Computed values

F on O's site in amorphous InGaZnO4 (cooled at 270 K/ps), at an O site originally bonded to Zn at 1.93 Å, In at 2.06 Å, In at 2.13 Å
functional: DD-PBE0
remark: a learned potential made the glass; not checked against measurements; one site in one model
(+1/-1) charge transition level below the CBM: -0.70 eV

S on N's site in free-standing monolayer h-BN
functional: dielectric-dependent range-separated hybrid r²SCAN
remark: the conduction band edge is a weakly bound state; such values missed their lab check
donor ionization energy (+1/0): 3.20 eV
(0/-1) charge transition level below the CBM: 1.61 eV